{"formula": "hexagonal La₂O₃", "case": "O self-interstitial, charge -1, spin 1/2, about C2h symmetry, nucleus: La with 7 O at 2.27 to 2.80 Å, 4.89 Å from the atom with the most spin, mean of 4 alike", "xc": "r²SCAN on HSE06 geometries", "remark": "this charge is never the stable one; the isotropic part lacks core polarization", "isotropic hyperfine constant a_iso of ¹³⁹La [MHz]": 3.59, "anisotropic ¹³⁹La hyperfine coupling constant b (A∥ = a + 2b) [MHz]": 0.84}